Calculated properties

Crystal & Functional & Remark & Enthalpy of reaction at 298 K [kJ mol⁻¹] & ΔG of reaction at 100 °C and 1 bar [kJ mol⁻¹] & ΔG of reaction at 200 °C and 1 bar [kJ mol⁻¹] & ΔG of reaction at 300 °C and 1 bar [kJ mol⁻¹] & ΔG of reaction at 400 °C and 1 bar [kJ mol⁻¹] \\
\hline
the gas-phase protolysis ZrCl4 + PH3 → Zr(PH2)Cl3 + HCl & ωB97M-V//ωB97X-D3(BJ) & this method missed its lab check on transition metals' reaction enthalpies & 142.4 & 134.4 & 132.1 & 129.7 & 127.1 \\